Calculated properties

Compound & Symmetry & System & Theory & Remark & Result \\
\hline
Sn3Ge2Se10 & P-3m1 & neutral Se vacancy (site 1 of 5), 45-atom cell, from the pure elements & HSE06 & doubtful: it includes the strain energy of another functional's geometry & energy of formation 1.9 eV \\
CoCu$_{2}$Pt & I$\bar{4}$m2 & - & EAM (force field) & - & V/N 12 Å³/atom \\